Computed values

Formula & Symmetry & Method & Result \\
\hline
Cu$_{5}$Te$_{6}$ & C2/m & r2SCAN meta-GGA & mean Bader charge on copper atoms 0.25 e; mean Bader charge on tellurium atoms -0.21 e \\
Y3SnS2 & Immm & r2SCAN meta-GGA & mean Bader charge on yttrium atoms 1.74 e; mean Bader charge on tin atoms -1.98 e; mean Bader charge on sulfur atoms -1.62 e \\
Cu$_{2}$MgGaS$_{4}$ & I-42m & r2SCAN meta-GGA & mean Bader charge on copper atoms 0.62 e; mean Bader charge on magnesium atoms 1.67 e; mean Bader charge on gallium atoms 1.30 e; mean Bader charge on sulfur atoms -1.05 e \\
FeNi$_{7}$Rh$_{2}$ & P-1 & r2SCAN meta-GGA & mean Bader charge on iron atoms 0.57 e; mean Bader charge on nickel atoms 0.02 e; mean Bader charge on rhodium atoms -0.36 e \\
Rb$_{3}$Tl$_{3}$SrBr$_{8}$ & R-3m & r2SCAN+rVV10 & mean Bader charge on rubidium atoms 0.84 e; mean Bader charge on thallium atoms 0.68 e; mean Bader charge on strontium atoms 1.58 e; mean Bader charge on bromine atoms -0.77 e \\
NiFe$_{3}$Sn$_{2}$(PO$_{4}$)$_{6}$ & R3 & r2SCAN+U & mean Bader charge on nickel atoms 1.46 e; mean Bader charge on iron atoms 1.87 e; mean Bader charge on tin atoms 2.68 e; mean Bader charge on phosphorus atoms 3.89 e; mean Bader charge on oxygen atoms -1.49 e \\
Pd$_{5}$Pt$_{6}$Ga & Immm & r2SCAN meta-GGA & mean Bader charge on palladium atoms 0.09 e; mean Bader charge on platinum atoms -0.24 e; mean Bader charge on gallium atoms 0.96 e \\
ZrV$_{2}$Ga$_{2}$ & I4/mmm & r2SCAN meta-GGA & mean Bader charge on zirconium atoms 1.47 e; mean Bader charge on vanadium atoms 0.50 e; mean Bader charge on gallium atoms -1.23 e \\
ZrNbCu$_{2}$Si$_{4}$ & P4mm & r2SCAN meta-GGA & mean Bader charge on zirconium atoms 1.46 e; mean Bader charge on niobium atoms 1.02 e; mean Bader charge on copper atoms -0.24 e; mean Bader charge on silicon atoms -0.50 e \\
CsTlO$_{2}$ & R-3m & r2SCAN meta-GGA & mean Bader charge on cesium atoms 0.82 e; mean Bader charge on thallium atoms 1.49 e; mean Bader charge on oxygen atoms -1.15 e \\
HfTaMnFe & P4mm & r2SCAN meta-GGA & mean Bader charge on hafnium atoms 1.24 e; mean Bader charge on tantalum atoms 0.77 e; mean Bader charge on manganese atoms -0.92 e; mean Bader charge on iron atoms -1.08 e \\
Nb2ZnIn & I4/mmm & r2SCAN meta-GGA & mean Bader charge on niobium atoms 0.47 e; mean Bader charge on zinc atoms -0.45 e; mean Bader charge on indium atoms -0.49 e \\
NiAlIrO$_{6}$ & P-31c & r2SCAN+U & mean Bader charge on nickel atoms 1.46 e; mean Bader charge on aluminum atoms 2.59 e; mean Bader charge on iridium atoms 2.36 e; mean Bader charge on oxygen atoms -1.07 e \\
Sr$_{2}$HgBi$_{2}$ & Cmc2$_{1}$ & r2SCAN+rVV10 & mean Bader charge on strontium atoms 1.39 e; mean Bader charge on mercury atoms -0.44 e; mean Bader charge on bismuth atoms -1.17 e \\
MgRhGa$_{4}$ & Pmma & r2SCAN meta-GGA & mean Bader charge on magnesium atoms 1.57 e; mean Bader charge on rhodium atoms -1.30 e; mean Bader charge on gallium atoms -0.07 e \\
Hg$_{2}$OCl & C2/c & r2SCAN meta-GGA & mean Bader charge on mercury atoms 0.78 e; mean Bader charge on oxygen atoms -0.97 e; mean Bader charge on chlorine atoms -0.58 e \\
GdY2PdPt2In3 & Amm2 & r2SCAN meta-GGA & mean Bader charge on gadolinium atoms 1.57 e; mean Bader charge on yttrium atoms 1.73 e; mean Bader charge on palladium atoms -1.17 e; mean Bader charge on platinum atoms -1.85 e; mean Bader charge on indium atoms -0.06 e \\
Hf2AgN & Cmcm & r2SCAN meta-GGA & mean Bader charge on hafnium atoms 1.54 e; mean Bader charge on silver atoms -1.06 e; mean Bader charge on nitrogen atoms -2.03 e \\
Na$_{2}$LiGaBr$_{4}$ & Imma & r2SCAN+rVV10 & mean Bader charge on sodium atoms 0.87 e; mean Bader charge on lithium atoms 0.93 e; mean Bader charge on gallium atoms 0.65 e; mean Bader charge on bromine atoms -0.83 e \\
FrCrBr$_{3}$ & C2/m & r2SCAN+U+rVV10 & mean Bader charge on francium atoms 0.87 e; mean Bader charge on chromium atoms 1.27 e; mean Bader charge on bromine atoms -0.71 e \\
Zr6VZn5 & Cmmm & r2SCAN meta-GGA & mean Bader charge on zirconium atoms 1.03 e; mean Bader charge on vanadium atoms -0.50 e; mean Bader charge on zinc atoms -1.14 e \\
LiBiPt$_{2}$O$_{4}$ & P4/nmm & r2SCAN meta-GGA & mean Bader charge on lithium atoms 0.89 e; mean Bader charge on bismuth atoms 1.70 e; mean Bader charge on platinum atoms 0.82 e; mean Bader charge on oxygen atoms -1.06 e \\
KAg$_{4}$F$_{7}$ & Cm & r2SCAN meta-GGA & mean Bader charge on potassium atoms 0.89 e; mean Bader charge on silver atoms 1.01 e; mean Bader charge on fluorine atoms -0.70 e \\
C7H6N2O3 & P21/c & r2SCAN+rVV10 & mean Bader charge on carbon atoms 0.13 e; mean Bader charge on hydrogen atoms 0.19 e; mean Bader charge on oxygen atoms -0.59 e; mean Bader charge on nitrogen atoms -0.15 e \\
Tl2InPuBr6 & P21/c & r2SCAN+U & mean Bader charge on thallium atoms 0.72 e; mean Bader charge on indium atoms 0.76 e; mean Bader charge on plutonium atoms 1.94 e; mean Bader charge on bromine atoms -0.69 e \\
Ba$_{8}$P$_{3}$NCl$_{4}$ & R-3m & r2SCAN+rVV10 & mean Bader charge on barium atoms 1.37 e; mean Bader charge on phosphorus atoms -1.86 e; mean Bader charge on nitrogen atoms -1.90 e; mean Bader charge on chlorine atoms -0.87 e \\
ZrCuP & P4/nmm & r2SCAN meta-GGA & mean Bader charge on zirconium atoms 1.35 e; mean Bader charge on copper atoms 0.10 e; mean Bader charge on phosphorus atoms -1.46 e \\
Ni5Pd2Pt5 & C2/m & r2SCAN meta-GGA & mean Bader charge on nickel atoms 0.41 e; mean Bader charge on palladium atoms -0.07 e; mean Bader charge on platinum atoms -0.38 e \\
RhPtZn$_{6}$ & Pmm2 & r2SCAN meta-GGA & mean Bader charge on rhodium atoms -0.79 e; mean Bader charge on platinum atoms -1.11 e; mean Bader charge on zinc atoms 0.32 e \\
Rb3PrTb2Te6 & C2/m & r2SCAN+rVV10 & mean Bader charge on rubidium atoms 0.78 e; mean Bader charge on praseodymium atoms 1.79 e; mean Bader charge on terbium atoms 1.80 e; mean Bader charge on tellurium atoms -1.29 e \\
FrMgFeF$_{6}$ & Imma & r2SCAN+U & mean Bader charge on francium atoms 0.96 e; mean Bader charge on magnesium atoms 1.80 e; mean Bader charge on iron atoms 2.15 e; mean Bader charge on fluorine atoms -0.82 e \\
Zr$_{6}$MoIr$_{5}$ & Cmmm & r2SCAN meta-GGA & mean Bader charge on zirconium atoms 1.64 e; mean Bader charge on molybdenum atoms -0.75 e; mean Bader charge on iridium atoms -1.82 e \\